First-principles data

Q: What does r2SCAN give for a free-standing 1.83 nm diameter [110] nanowire of RuAl (space group Pm-3m) (84 atoms per repeat, as Al42Ru42) (remark: not checked against measurements; magnetic here, unlike the bulk, perhaps spuriously)?
A: The E − E_bulk per atom at 0 K is 0.493 eV/atom and the (E − E_bulk)/A at 0 K (A the nominal surface area) is 2.73 J/m².

Task: estimate the RPBE on rescaled r2SCAN geometries result for an isolated 1.84 nm thick (001) slab of PdSi (space group Pnma) (24 atomic layers thick, Si surface and Pd subsurface layers on each side, 0.73 Å apart before relaxation) (remark: not checked against measurements).
Answer: E − E_bulk per atom at 0 K 0.136 eV/atom and (E − E_bulk)/A at 0 K (A the nominal surface area) 1.33 J/m²

Q: What does r2SCAN give for a freestanding [100]-oriented nanowire, 1.15 nm in diameter, of OsSi (space group Pm-3m) (24 atoms per unit cell, composition Os12Si12) (remark: not checked against measurements; magnetic here, unlike the bulk, perhaps spuriously)?
A: The E − E_bulk per atom at 0 K is 0.678 eV/atom and the (E − E_bulk)/A at 0 K (A the nominal surface area) is 2.46 J/m².

Q: What does PBEsol give for an isolated 1 nm thick (111) slab of Ni (space group Fm-3m) (5-layer slab) (remark: not checked against measurements)?
A: The E − E_bulk per atom at 0 K is 0.297 eV/atom and the (E − E_bulk)/A at 0 K (A the nominal surface area) is 2.29 J/m².

Task: estimate the PBEsol on rescaled r2SCAN geometries result for a free-standing 1.08 nm diameter [2-1-10] nanowire of Ni2Al3 (space group P-3m1) (27 atoms per repeat, as Al16Ni11) (remark: not checked against measurements).
Answer: energy ΔE above the bulk crystal at T = 0 K with Ni metal as the reservoir for atoms in excess of stoichiometry 0.670 eV/atom and 0 K surface excess energy per nominal area with a metallic Ni reservoir for off-stoichiometric atoms 2.14 J/m²

Task: estimate the r2SCAN result for a freestanding [111]-oriented nanowire, 1.32 nm in diameter, of CoSi (space group P213) (98 atoms per unit cell, composition Co49Si49) (remark: not checked against measurements; magnetic here, unlike the bulk, perhaps spuriously).
Answer: E − E_bulk per atom at 0 K 0.503 eV/atom and (E − E_bulk)/A at 0 K (A the nominal surface area) 2.52 J/m²

Task: estimate the RPBE on rescaled r2SCAN geometries result for a freestanding [2-1-10]-oriented nanowire, 0.81 nm in diameter, of Ta2N (space group P-3m1) (12 atoms per unit cell, composition Ta8N4) (remark: not checked against measurements).
Answer: E − E_bulk per atom at 0 K 1.056 eV/atom and (E − E_bulk)/A at 0 K (A the nominal surface area) 2.53 J/m²

Task: estimate the r2SCAN result for a free-standing 0.92 nm diameter [100] nanowire of HfSi2 (space group Cmcm) (15 atoms per repeat, as Hf5Si10) (remark: not checked against measurements; partly reconstructed from the ideal cut; magnetic here, unlike the bulk, perhaps spuriously).
Answer: E − E_bulk per atom at 0 K 0.827 eV/atom and (E − E_bulk)/A at 0 K (A the nominal surface area) 1.88 J/m²